Relaxed structures from a DFT study of Cu on Si's site at the Si core of the Frank partial of vacancy type in SiC (P63mc)

They can include metastable forms and reference structures, such as a clean host or a free molecule. Learned potentials proposed many of the starting structures, and made any amorphous part.

The defect in the dipole's cell (C360CuSi359, charge -1), relaxed in r2SCAN:
720
Lattice="15.9459 -19.0004 0.0069 16.0182 19.0004 0.1043 0 0 12.3107" pbc="T T T"
Si 19.473 -8.429 0.047
C 14.192 -6.491 0.048
C 21.254 -8.986 0.052
Si 24.796 -8.02 0.065
C 19.48 -6.542 0.068
Si 15.977 -5.931 0.064
Si 21.233 -5.85 0.069
C 16.024 -4.06 0.098
C 21.248 -3.988 0.087
C 10.705 -3.711 0.065
Si 17.787 -3.437 0.101
Si 12.544 -3.338 0.099
C 17.859 -1.565 0.135
Si 16.122 -0.933 0.149
Si 21.281 -0.914 0.093
C 8.988 2.868 0.117
C 19.48 3.42 0.136
Si 21.256 3.956 0.133
Si 16.029 4.058 0.144
C 10.688 5.612 0.113
Si 7.119 5.753 0.065
C 21.277 5.826 0.104
C 16.008 5.932 0.118
Si 12.457 6.383 0.115
Si 17.772 6.567 0.111
C 7.129 7.663 0.064
C 12.466 8.263 0.095
C 17.768 8.461 0.09
Si 10.659 8.696 0.086
Si 15.992 9.08 0.089
C 10.661 10.581 0.067
C 12.685 -1.511 0.179
Si 10.976 -0.869 0.23
C 16.113 0.932 0.179
C 21.168 0.905 0.188
Si 14.381 1.552 0.199
Si 19.484 1.551 0.166
C 14.288 3.413 0.156
Si 10.731 3.752 0.15
C 11.039 0.92 0.288
Si 9.219 1.026 0.394
Si 6.356 0.229 1.224
C 4.496 -0.358 1.348
C 25.38 0.247 1.309
C 7.997 -3.322 1.407
C 2.632 -2.904 1.449
Si 4.459 -2.309 1.421
Si 0.796 0.324 1.434
C 16.791 -16.753 1.476
C 18.622 -14.199 1.522
C 13.235 -14.048 1.509
Si 15.03 -13.494 1.518
Si 20.408 -13.514 1.548
C 15.043 -11.574 1.544
C 9.728 -11.12 1.523
Si 13.283 -10.832 1.54
C 7.944 -8.399 1.504
Si 11.511 -8.156 1.54
C 6.165 -5.682 1.479
Si 7.969 -5.231 1.464
Si 27.212 0.488 1.519
C 6.351 2.288 1.48
Si 2.668 2.878 1.473
C 20.404 -11.583 1.573
Si 18.608 -10.994 1.562
C 18.599 -9.093 1.579
C 13.264 -8.936 1.555
C 23.925 -8.733 1.6
Si 16.828 -8.457 1.576
Si 22.122 -8.285 1.593
C 16.842 -6.568 1.6
C 22.126 -6.409 1.605
C 11.516 -6.271 1.556
Si 18.607 -5.933 1.609
Si 13.335 -5.836 1.589
Si 23.873 -5.659 1.596
C 18.64 -4.062 1.634
C 13.392 -3.985 1.633
C 23.866 -3.807 1.593
Si 15.176 -3.419 1.642
Si 20.39 -3.396 1.635
Si 9.815 -3.013 1.607
Si 25.5 -2.888 1.571
C 29.114 -2.923 1.577
Si 23.79 -0.598 1.58
C 30.909 -0.305 1.552
C 27.374 2.49 1.582
Si 29.186 3.012 1.59
Si 8.037 3.312 1.63
Si 23.895 3.719 1.622
C 8.03 5.225 1.617
C 23.929 5.603 1.599
Si 25.747 5.969 1.617
Si 9.777 6.107 1.644
Si 20.423 6.486 1.641
C 9.797 7.993 1.626
Si 7.982 8.386 1.604
C 15.121 8.428 1.632
C 20.419 8.376 1.622
Si 23.994 8.703 1.614
Si 13.328 8.952 1.629
Si 18.659 9.069 1.624
C 13.316 10.854 1.609
C 18.643 10.97 1.607
Si 11.508 11.321 1.603
Si 22.203 11.404 1.604
Si 16.861 11.632 1.605
C 11.491 13.245 1.593
C 16.844 13.555 1.587
Si 13.221 14.106 1.586
Si 18.641 14.17 1.58
Si 14.979 16.76 1.564
C 15.268 -1.554 1.687
C 20.475 -1.538 1.671
Si 13.543 -0.915 1.716
Si 18.719 -0.934 1.679
C 13.56 0.928 1.748
C 18.688 0.928 1.727
Si 22.161 1.401 1.69
Si 16.954 1.562 1.719
C 11.676 3.325 1.701
C 22.109 3.284 1.652
C 16.892 3.439 1.685
Si 13.408 3.994 1.69
Si 18.644 4.049 1.677
C 13.369 5.847 1.658
C 18.641 5.926 1.652
Si 15.125 6.54 1.653
C 9.946 -1.18 1.797
Si 11.823 1.51 1.801
C 8.761 -0.069 2.043
C 7.281 -0.562 2.611
Si 7.18 -2.514 2.901
Si 3.57 0.305 2.921
C 14.053 -16.695 3.019
Si 15.878 -16.099 3.022
Si 8.846 -7.861 3.043
C 8.831 -5.957 3.021
Si 5.314 -4.954 3.01
C 5.347 -3.007 2.97
C 1.727 -0.325 2.962
Cu 24.8 1.181 2.968
C 3.592 2.238 3.003
Si 5.406 2.91 3.028
C 15.919 -14.173 3.052
Si 17.715 -13.555 3.064
Si 12.378 -13.313 3.053
C 17.72 -11.635 3.093
C 12.385 -11.392 3.074
Si 15.942 -10.972 3.088
Si 21.266 -10.876 3.119
Si 10.635 -10.585 3.063
C 15.935 -9.075 3.108
C 21.254 -8.986 3.125
C 10.599 -8.687 3.072
Si 14.176 -8.371 3.101
Si 19.473 -8.428 3.124
Si 24.795 -8.019 3.137
C 14.193 -6.491 3.125
C 19.482 -6.541 3.144
C 24.792 -6.142 3.133
Si 15.978 -5.931 3.142
Si 21.237 -5.851 3.149
Si 10.658 -5.578 3.095
Si 26.501 -5.228 3.127
C 10.705 -3.711 3.142
Si 22.997 -3.278 3.14
C 26.465 -3.25 3.117
Si 28.173 -2.295 3.114
C 28.098 -0.276 3.085
Si 29.975 0.355 3.096
C 24.688 3.103 3.146
Si 26.517 3.273 3.137
C 5.386 4.876 3.079
C 26.606 5.227 3.149
Si 7.119 5.753 3.142
Si 23.085 6.299 3.146
C 7.129 7.663 3.141
C 10.659 10.582 3.142
C 21.305 10.836 3.145
C 15.974 10.983 3.147
Si 14.176 11.562 3.144
Si 19.541 11.579 3.142
C 14.149 13.502 3.127
C 19.53 13.502 3.122
Si 15.932 14.19 3.123
C 15.909 16.118 3.104
Si 17.732 16.75 3.09
C 16.025 -4.06 3.175
C 21.258 -3.988 3.163
Si 17.789 -3.436 3.179
Si 12.544 -3.338 3.176
C 17.862 -1.565 3.215
C 23.138 -1.41 3.156
Si 16.125 -0.935 3.227
Si 21.341 -0.91 3.234
C 8.987 2.868 3.195
C 14.291 3.413 3.233
C 19.501 3.414 3.215
Si 10.731 3.752 3.227
Si 21.276 3.939 3.201
Si 16.032 4.057 3.221
C 10.688 5.612 3.19
C 21.286 5.816 3.174
C 16.009 5.932 3.195
Si 12.456 6.383 3.192
Si 17.774 6.566 3.187
C 23.078 8.185 3.151
C 12.465 8.264 3.172
C 17.768 8.46 3.166
Si 10.658 8.696 3.163
Si 21.326 8.94 3.156
Si 15.993 9.08 3.166
C 12.684 -1.512 3.256
Si 10.975 -0.869 3.307
C 16.118 0.93 3.256
C 21.339 0.918 3.316
Si 19.577 1.548 3.26
Si 14.385 1.552 3.275
C 11.038 0.92 3.365
Si 9.218 1.026 3.472
Si 6.355 0.229 4.301
C 4.496 -0.358 4.426
Si 7.969 -5.231 4.541
C 7.997 -3.322 4.485
C 2.631 -2.904 4.527
Si 4.459 -2.309 4.498
Si 0.798 0.323 4.513
C 16.792 -16.753 4.555
C 18.622 -14.198 4.6
C 13.241 -14.04 4.587
Si 15.034 -13.491 4.595
Si 20.409 -13.514 4.625
C 15.045 -11.571 4.622
C 9.733 -11.109 4.601
Si 18.609 -10.994 4.639
Si 13.285 -10.829 4.615
C 13.265 -8.934 4.633
C 7.944 -8.397 4.582
Si 11.511 -8.155 4.617
C 11.516 -6.271 4.634
C 6.164 -5.681 4.556
C 30.912 -0.306 4.634
Si 27.226 0.507 4.637
C 6.351 2.288 4.557
Si 2.668 2.878 4.551
Si 14.979 16.759 4.642
C 20.404 -11.583 4.65
C 18.599 -9.094 4.656
C 23.925 -8.734 4.676
Si 16.828 -8.457 4.653
Si 22.117 -8.297 4.672
C 16.842 -6.568 4.677
C 22.115 -6.431 4.684
Si 18.608 -5.935 4.686
Si 13.335 -5.836 4.667
Si 23.859 -5.695 4.681
C 18.643 -4.064 4.71
C 13.392 -3.986 4.71
C 23.836 -3.882 4.677
Si 15.176 -3.419 4.719
Si 20.394 -3.401 4.712
Si 9.814 -3.014 4.684
Si 25.477 -2.951 4.685
C 29.114 -2.928 4.654
Si 24.246 -1.053 4.661
C 25.4 0.353 4.676
C 27.388 2.509 4.67
Si 29.192 3.021 4.668
Si 8.037 3.312 4.708
Si 23.896 3.776 4.67
C 8.03 5.225 4.694
C 23.934 5.638 4.689
C 13.37 5.847 4.735
C 18.644 5.925 4.727
Si 25.755 5.984 4.686
Si 9.777 6.106 4.721
Si 15.125 6.54 4.73
Si 20.425 6.486 4.712
C 9.798 7.992 4.704
Si 7.983 8.386 4.681
C 15.121 8.428 4.709
C 20.421 8.376 4.697
Si 23.995 8.706 4.691
Si 13.328 8.952 4.707
Si 18.66 9.069 4.7
C 13.315 10.854 4.685
C 18.643 10.97 4.684
Si 11.507 11.321 4.675
Si 22.203 11.405 4.681
Si 16.861 11.632 4.683
C 11.489 13.247 4.658
C 16.843 13.554 4.664
Si 13.22 14.104 4.662
Si 18.641 14.17 4.657
C 15.267 -1.555 4.763
C 20.474 -1.544 4.755
Si 13.542 -0.915 4.792
Si 18.723 -0.936 4.756
C 13.56 0.927 4.823
C 18.708 0.927 4.791
Si 16.966 1.561 4.785
C 11.676 3.325 4.777
C 22.104 3.341 4.764
C 16.898 3.438 4.76
Si 13.408 3.994 4.766
Si 18.65 4.047 4.752
C 9.945 -1.18 4.875
Si 11.823 1.51 4.878
Si 22.233 1.495 4.927
C 8.76 -0.069 5.121
C 7.281 -0.562 5.688
C 5.347 -3.007 6.048
Si 7.18 -2.515 5.979
C 1.729 -0.326 6.04
Si 3.57 0.305 5.999
Si 24.527 1.258 5.978
C 14.056 -16.694 6.098
Si 15.88 -16.099 6.1
C 15.92 -14.172 6.13
Si 17.716 -13.555 6.142
Si 12.385 -13.304 6.128
Si 10.637 -10.58 6.141
Si 8.845 -7.86 6.121
C 8.83 -5.957 6.098
Si 5.313 -4.954 6.087
C 3.592 2.238 6.081
Si 5.406 2.91 6.105
C 17.72 -11.635 6.171
C 12.387 -11.388 6.152
Si 15.943 -10.971 6.166
Si 21.266 -10.88 6.198
C 15.935 -9.075 6.186
C 21.253 -8.992 6.205
C 10.599 -8.685 6.151
Si 14.176 -8.37 6.179
Si 19.472 -8.432 6.202
Si 24.798 -8.027 6.218
C 14.192 -6.491 6.203
C 19.478 -6.545 6.223
C 24.799 -6.157 6.216
Si 15.978 -5.931 6.219
Si 21.233 -5.86 6.226
Si 10.658 -5.578 6.172
Si 26.519 -5.242 6.215
C 21.248 -3.999 6.244
C 10.705 -3.711 6.22
Si 22.986 -3.303 6.218
C 26.493 -3.317 6.211
Si 28.172 -2.316 6.196
C 23.146 -1.42 6.206
C 28.123 -0.276 6.174
Si 29.984 0.352 6.182
C 24.71 3.087 6.207
Si 26.553 3.313 6.205
C 5.386 4.876 6.157
C 26.609 5.241 6.225
Si 7.119 5.753 6.22
Si 23.079 6.317 6.226
C 7.129 7.662 6.218
C 23.077 8.196 6.231
C 12.467 8.262 6.249
C 17.769 8.46 6.243
Si 10.661 8.694 6.239
Si 21.324 8.943 6.234
Si 15.993 9.079 6.243
C 10.664 10.578 6.219
C 21.304 10.838 6.222
C 15.974 10.983 6.225
Si 14.175 11.56 6.221
Si 19.54 11.58 6.22
C 14.147 13.499 6.204
C 19.529 13.502 6.2
Si 15.931 14.189 6.2
C 15.909 16.116 6.182
Si 17.732 16.75 6.168
C 16.025 -4.061 6.252
Si 17.789 -3.437 6.254
Si 12.543 -3.338 6.253
C 17.86 -1.565 6.288
C 12.682 -1.512 6.332
Si 16.123 -0.935 6.301
Si 21.353 -0.91 6.296
C 16.12 0.93 6.324
Si 19.545 1.546 6.346
Si 14.385 1.552 6.348
C 8.987 2.868 6.272
C 14.291 3.413 6.308
C 19.492 3.418 6.298
Si 10.731 3.752 6.304
Si 21.258 3.972 6.288
Si 16.033 4.057 6.295
C 10.688 5.612 6.268
C 21.279 5.839 6.259
C 16.01 5.931 6.271
Si 12.457 6.382 6.269
Si 17.775 6.566 6.263
Si 10.974 -0.869 6.384
C 11.036 0.92 6.441
C 21.275 0.915 6.413
Si 9.218 1.026 6.548
Si 6.356 0.229 7.379
C 4.497 -0.358 7.503
C 16.793 -16.753 7.633
C 6.164 -5.681 7.634
Si 7.969 -5.231 7.619
C 7.997 -3.322 7.562
C 2.632 -2.905 7.604
Si 4.459 -2.309 7.576
Si 0.801 0.322 7.593
C 25.266 0.465 7.597
C 6.351 2.288 7.635
Si 2.669 2.878 7.629
C 18.623 -14.199 7.678
C 13.239 -14.041 7.664
Si 15.034 -13.491 7.673
Si 20.409 -13.515 7.704
C 15.045 -11.572 7.7
C 20.404 -11.584 7.729
C 9.732 -11.107 7.678
Si 18.609 -10.995 7.717
Si 13.285 -10.828 7.694
C 18.598 -9.095 7.735
C 13.265 -8.934 7.711
Si 16.828 -8.458 7.731
C 7.944 -8.396 7.661
Si 22.118 -8.3 7.749
Si 11.511 -8.155 7.696
C 11.516 -6.27 7.712
Si 13.335 -5.836 7.744
C 29.117 -2.933 7.735
Si 24.217 -1.081 7.718
C 30.919 -0.307 7.715
Si 27.194 0.524 7.674
C 27.377 2.515 7.74
Si 29.194 3.02 7.744
C 11.495 13.228 7.747
C 16.843 13.554 7.742
Si 13.22 14.097 7.742
Si 18.641 14.17 7.735
Si 14.98 16.756 7.721
C 23.926 -8.738 7.756
C 16.84 -6.569 7.755
C 22.116 -6.434 7.762
Si 18.605 -5.936 7.764
Si 23.863 -5.699 7.757
C 18.638 -4.065 7.788
C 13.392 -3.986 7.787
C 23.84 -3.884 7.757
Si 15.175 -3.419 7.795
Si 20.388 -3.404 7.787
Si 9.815 -3.014 7.762
Si 25.488 -2.955 7.751
C 15.263 -1.555 7.837
C 20.472 -1.548 7.819
Si 18.718 -0.937 7.829
Si 8.037 3.312 7.785
C 22.095 3.35 7.836
C 16.89 3.439 7.838
Si 23.886 3.786 7.75
Si 13.407 3.994 7.843
Si 18.641 4.051 7.831
C 8.031 5.225 7.772
C 23.935 5.637 7.759
C 13.37 5.846 7.812
C 18.64 5.928 7.806
Si 25.756 5.991 7.765
Si 9.778 6.106 7.799
Si 15.126 6.539 7.806
Si 20.419 6.496 7.794
C 9.799 7.991 7.781
Si 7.984 8.384 7.76
C 15.123 8.426 7.786
C 20.418 8.382 7.777
Si 23.995 8.71 7.771
Si 13.33 8.949 7.784
Si 18.658 9.071 7.779
C 13.319 10.849 7.764
C 18.642 10.972 7.762
Si 11.51 11.313 7.758
Si 22.203 11.405 7.759
Si 16.86 11.632 7.76
Si 13.54 -0.914 7.867
C 13.558 0.928 7.896
C 18.678 0.926 7.87
Si 16.947 1.562 7.863
C 11.675 3.325 7.854
C 9.946 -1.18 7.953
Si 11.821 1.51 7.953
Si 22.162 1.502 8.003
C 8.761 -0.069 8.199
C 7.282 -0.561 8.766
C 5.347 -3.007 9.126
Si 7.18 -2.514 9.057
C 1.733 -0.326 9.118
Si 3.572 0.305 9.077
Si 24.476 1.27 9.058
C 14.051 -16.695 9.173
Si 15.879 -16.1 9.177
C 15.918 -14.174 9.208
Si 17.715 -13.556 9.221
Si 12.383 -13.306 9.207
C 17.72 -11.636 9.25
C 12.385 -11.39 9.229
Si 15.942 -10.972 9.244
Si 10.636 -10.581 9.221
C 10.599 -8.686 9.23
Si 8.846 -7.859 9.2
C 8.831 -5.957 9.177
Si 5.314 -4.954 9.165
C 28.077 -0.274 9.227
Si 29.973 0.353 9.247
C 3.593 2.238 9.159
Si 5.407 2.91 9.183
C 5.387 4.875 9.236
Si 17.734 16.749 9.246
Si 21.266 -10.879 9.277
C 15.935 -9.076 9.264
C 21.253 -8.991 9.284
Si 14.175 -8.371 9.257
Si 19.472 -8.432 9.28
Si 24.798 -8.027 9.298
C 14.191 -6.492 9.281
C 19.478 -6.546 9.3
C 24.798 -6.156 9.298
Si 15.976 -5.932 9.297
Si 21.233 -5.861 9.302
Si 10.658 -5.577 9.251
Si 26.518 -5.245 9.292
C 16.021 -4.062 9.329
C 21.245 -4 9.319
C 10.705 -3.711 9.298
Si 17.784 -3.439 9.331
Si 12.544 -3.338 9.331
Si 22.982 -3.304 9.293
C 26.489 -3.318 9.289
Si 28.163 -2.321 9.268
C 23.133 -1.415 9.276
C 24.701 3.089 9.277
Si 26.546 3.312 9.285
C 26.605 5.238 9.302
C 10.688 5.612 9.346
Si 7.119 5.753 9.298
C 21.276 5.839 9.338
C 16.007 5.933 9.349
Si 23.079 6.307 9.309
Si 12.458 6.382 9.347
Si 17.771 6.569 9.341
C 7.13 7.662 9.297
C 23.078 8.189 9.309
C 12.468 8.261 9.327
C 17.768 8.462 9.322
Si 10.661 8.693 9.319
Si 21.324 8.942 9.314
Si 15.993 9.079 9.322
C 10.663 10.576 9.3
C 21.304 10.837 9.301
C 15.974 10.982 9.303
Si 14.176 11.559 9.3
Si 19.54 11.58 9.298
C 14.149 13.498 9.284
C 19.53 13.502 9.278
Si 15.932 14.188 9.279
C 15.912 16.115 9.26
C 17.848 -1.568 9.358
C 12.685 -1.511 9.411
Si 16.115 -0.934 9.375
Si 21.333 -0.915 9.359
C 16.102 0.931 9.4
Si 19.51 1.547 9.42
Si 14.375 1.553 9.424
C 8.988 2.868 9.35
C 14.286 3.413 9.386
C 19.485 3.419 9.374
Si 10.732 3.751 9.382
Si 21.25 3.975 9.368
Si 16.027 4.058 9.374
Si 10.976 -0.869 9.462
C 11.039 0.92 9.519
C 21.231 0.908 9.479
Si 9.219 1.026 9.627
Si 6.356 0.229 10.457
C 7.997 -3.322 10.64
C 4.498 -0.358 10.582
C 25.261 0.454 10.612
C 16.792 -16.753 10.709
C 13.236 -14.044 10.741
C 7.944 -8.398 10.738
C 6.165 -5.681 10.712
Si 7.969 -5.231 10.697
C 2.633 -2.905 10.682
Si 4.46 -2.309 10.654
Si 0.8 0.323 10.665
Si 27.192 0.522 10.745
C 6.352 2.288 10.713
Si 2.669 2.878 10.706
C 18.622 -14.199 10.755
Si 15.032 -13.493 10.751
Si 20.409 -13.514 10.782
C 15.043 -11.573 10.778
C 20.404 -11.583 10.807
C 9.73 -11.114 10.756
Si 18.608 -10.994 10.795
Si 13.283 -10.831 10.774
C 18.598 -9.094 10.813
C 13.264 -8.936 10.79
C 23.925 -8.735 10.835
Si 16.827 -8.458 10.809
Si 22.118 -8.296 10.827
Si 11.511 -8.156 10.775
C 16.839 -6.57 10.833
C 22.116 -6.429 10.84
C 11.516 -6.271 10.79
Si 18.604 -5.937 10.841
Si 13.335 -5.836 10.823
Si 23.859 -5.69 10.834
C 23.833 -3.872 10.838
Si 9.815 -3.013 10.84
Si 25.479 -2.944 10.821
C 29.117 -2.929 10.809
Si 24.194 -1.077 10.793
C 30.914 -0.307 10.783
C 27.374 2.508 10.813
Si 29.191 3.017 10.821
Si 23.881 3.759 10.84
C 8.031 5.224 10.85
C 23.935 5.617 10.842
Si 25.753 5.98 10.848
Si 7.983 8.385 10.838
Si 23.994 8.706 10.849
C 13.317 10.852 10.842
C 18.643 10.971 10.84
Si 11.509 11.317 10.838
Si 22.203 11.405 10.838
Si 16.86 11.632 10.838
C 11.493 13.239 10.83
C 16.844 13.554 10.82
Si 13.221 14.101 10.82
Si 18.641 14.17 10.813
Si 14.981 16.757 10.796
C 18.634 -4.068 10.866
C 13.392 -3.985 10.866
Si 15.176 -3.418 10.875
Si 20.382 -3.408 10.861
C 15.267 -1.553 10.918
C 20.441 -1.556 10.874
Si 13.543 -0.914 10.948
Si 18.696 -0.936 10.897
C 18.644 0.926 10.938
Si 16.928 1.563 10.937
Si 8.038 3.312 10.864
C 11.675 3.325 10.933
C 22.091 3.337 10.904
C 16.884 3.441 10.915
Si 13.407 3.994 10.923
Si 18.635 4.054 10.908
C 13.37 5.847 10.891
C 18.638 5.93 10.883
Si 9.778 6.106 10.877
Si 15.125 6.539 10.886
Si 20.419 6.492 10.876
C 9.798 7.991 10.86
C 15.121 8.427 10.865
C 20.418 8.379 10.856
Si 13.329 8.95 10.862
Si 18.658 9.07 10.857
C 9.947 -1.179 11.031
C 13.56 0.929 10.979
Si 11.822 1.51 11.034
Si 22.133 1.482 11.043
C 8.762 -0.069 11.277
C 7.282 -0.562 11.844
Si 7.18 -2.514 12.134
Si 24.485 1.198 12.137
C 14.052 -16.695 12.25
Si 5.314 -4.954 12.243
C 5.347 -3.007 12.203
C 1.728 -0.325 12.195
Si 3.57 0.305 12.154
C 3.592 2.238 12.236
Si 15.878 -16.099 12.255
C 15.918 -14.174 12.285
Si 17.715 -13.556 12.298
Si 12.377 -13.315 12.287
C 17.719 -11.636 12.327
C 12.382 -11.396 12.307
Si 15.941 -10.972 12.322
Si 10.633 -10.586 12.3
C 15.935 -9.076 12.342
C 10.598 -8.689 12.307
Si 14.176 -8.371 12.335
Si 8.846 -7.861 12.277
C 8.831 -5.957 12.254
Si 10.658 -5.577 12.328
Si 28.176 -2.301 12.34
C 23.081 -1.399 12.337
C 28.106 -0.27 12.293
Si 29.978 0.356 12.318
Si 5.407 2.91 12.261
C 5.386 4.876 12.313
C 15.91 16.117 12.337
Si 17.733 16.75 12.323
Si 21.266 -10.876 12.355
C 24.797 -6.144 12.374
Si 26.512 -5.236 12.373
Si 22.978 -3.269 12.373
C 26.483 -3.278 12.363
C 24.706 3.026 12.366
Si 26.546 3.287 12.371
C 26.599 5.22 12.381
Si 23.079 6.299 12.389
C 23.076 8.184 12.385
Si 21.325 8.94 12.391
C 21.305 10.836 12.379
C 15.974 10.983 12.381
Si 14.175 11.561 12.377
Si 19.541 11.579 12.376
C 14.149 13.501 12.361
C 19.53 13.502 12.356
Si 15.932 14.19 12.356
